nickel chromium sulfide NiCr2S4 (C2/m, monoclinic) by r2SCAN => enthalpy of formation -0.9 eV atom⁻¹
W4CrFePtCu (Pbcm, orthorhombic) by r2SCAN => enthalpy of formation 0.0 eV atom⁻¹
Be2SeS (I-42d, tetragonal) by r2SCAN => enthalpy of formation -1.1 eV atom⁻¹
LaPd6Si3 (P63mc) by r2SCAN => enthalpy of formation -0.6 eV atom⁻¹
NiSi2Sb (P4/nmm, tetragonal) by r²SCAN+rVV10 => enthalpy of formation 0.1 eV atom⁻¹
Sr5Bi6NiO12Br6 (Amm2, orthorhombic) by r²SCAN+rVV10 => enthalpy of formation -2.0 eV atom⁻¹
alpha-Cu2P2O7 by r²SCAN+rVV10 => enthalpy of formation -1.8 eV atom⁻¹
CoNi6Pd (Fm-3m) by r2SCAN => enthalpy of formation 0.0 eV atom⁻¹